[HISS] interstitial-type H defect near the boundary of non-crystalline HfO₂ on non-crystalline In₂O₃, 0.6 Å into the amorphous In2O3 from interface 1, bonded to 1 O at charge +1, bonded to 2 Hf + 1 In at charge -1 (remark: one site in one model; shallow levels aren't counted; its depth differs with its charge): stable charge state across the a-In₂O₃ band gap = 1 e
[r2SCAN meta-GGA] Ag migration along the Σ5 (310)[001] symmetric tilt grain boundary in fcc Rh (remark: this method missed its lab check): energy difference between substitutional Ag and the most stable state of Ag there = 0.00 eV, energy of substitutional Ag paired with an Rh-site vacancy, relative to the lowest-energy Ag state there = 1.14 eV, ΔE of the Ag interstitial or interstitialcy vs. the most stable Ag configuration there = 1.03 eV
[PBE0-D4//rev-vdW-DF2] solid CuTi2(OiPr)9Cl, molecular crystal, space group P-1, 2 formula units per primitive cell (remark: the same calculation in rev-vdW-DF2 missed its lab check on differences between like compounds): sublimation energy excluding zero-point and thermal contributions = 139.8 kJ/mol, ΔH_sub(298 K) estimated as ΔE_static − 2RT = 134.9 kJ/mol, dispersion component (D4) of the static energy of sublimation = 160.3 kJ/mol
[r2SCAN meta-GGA] H diffusion along the coincidence interface of Ru(0001) with Ti(0001), matched at 16:13 surface cells, rotated by 13.9°, Ti strained by 2.2% and 2.2% (remark: this method missed its lab check; an idealized interface; the defect probably lies lower away from the interface): energy of H in the interstitial position above its ground-state configuration there = 0.00 eV
[HSE06 hybrid DFT] α-quartz GeO₂ (P3₁21, trigonal), Ruᵢ (remark: a lower state may be missing; less sure for a partly filled d or f shell; a charge may not be stable; the carriers may be the host's own; the host's gap may be too narrow; this method missed its lab check): E(3+/4+) - E_VBM = 0.15 eV
[LAK with a full core hole on r²SCAN geometries] low-density amorphous InGaZnO₄ (5.53 g/cm³), O atom (neighbours Ga at 1.84 Å (which has 4 O), Zn at 1.92 Å (4 O), In at 2.07 Å (5 O)), defect-free, quenched sample 8, 1 eV broadening, energy scale calibrated to ZnO's measured peak (remark: such values missed their lab check; a learned potential made the glass): O K-edge absorption threshold (taken at a cross-section of 0.25 Mb) = 532.42 eV, centroid energy of the O K-edge absorption spectrum between 528 and 548 eV = 538.36 eV, energy of the absorption maximum in the single-peaked O K-edge spectrum = 534.8 eV
[PBE0-D3(BJ) on r²SCAN+rVV10 geometries] amorphous Na2Si2O5, one N2 molecule, at one cell's bottleneck, in a ring of 4 Na, 3 Si and 7 O atoms, centred 1.28 Å from the nearest atom of the undisturbed glass, closest contact N to Na 2.48 Å (remark: not checked against measurements; a learned potential made the glass; bonds of the glass change; a lower path may be missing): overall permeation barrier along the optimal minimum-energy path (MEP) through the glass, referenced to the isolated gas species = 1.54 eV, energy barrier for diffusion along the easiest path through the glass (highest point minus lowest-energy site) = 1.53 eV
[r2SCAN meta-GGA] interstitial-type F defect near the boundary of non-crystalline Al₂O₃ on non-crystalline InGaZn₄O₇, 0.1 Å into the amorphous Al2O3 from interface 1, bonded to 1 Al + 1 Zn at charge +1, bonded to 2 Al at charge -1 (remark: one site in one model; includes a wider rearrangement of the stack; involves a charge at which the stack's own anions bond to each other; the defect moves or rebonds away from this site; not converged with the cell's size; the same calculation in HSE06 missed its lab check): effective correlation energy U_eff at charge state 0 = 0.42 eV
[LAK on r²SCAN geometries] amorphous oxide with a metal composition of In:Ga:Zn = 10:1:1, O atom (bonded to 2 In and 1 Ga; 2.81 Å from the defect) at an O vacancy holding two H (charge +2; as one H on metal and a hydroxyl; the missing O was bonded to 2 Ga and 1 Zn; nearest metals Ga at 1.8 Å, Zn at 1.9 Å, Ga at 2.8 Å, Ga at 3.2 Å and In at 3.5 Å) (remark: such values missed their lab check; a learned potential made the glass): ¹⁷O C_Q = 3.47 MHz
[r²SCAN+rVV10] clean Si(001)-(2×1) surface, gain peak (mostly the symmetric Sn-H stretch of SnH2 bonded to Ge) in the infrared difference spectrum (after less before, reacting groups only, field normal to the surface, 20 cm-1 line width) of the step SnH4(g) → SnH3* + H* (at neighbouring atoms of two dimers in one row (bare Si and bare Ge)), 2.4 nm² cell (remark: not checked against measurements; the product may have lower forms): IR intensity gain per cell, expressed as a single line of equal peak height = 63 km/mol
[optB88-vdW//rev-vdW-DF2] Ni(CH2CHCH2)Cp adsorbed on Al-terminated NiAl(100) (remark: the same calculation in rev-vdW-DF2 missed its lab check): formation energy relative to gaseous Ni(CH2CHCH2)Cp = -3.78 eV, formation energy, ΔE_form, using solid Ni, CH₄ gas and H₂ gas as references = 6.02 eV
[PBEsol (partly with r²SCAN force constants) + T-matrix] Ge, Asᵢ, charge -1 (remark: not checked against measurements; from a small supercell, whose images affect the defect strongly; the host's gap nearly or wholly closes in this functional): frequency of the lowest phonon-scattering resonance, sharp or broad, determined from scattering phase shifts = 1.3 THz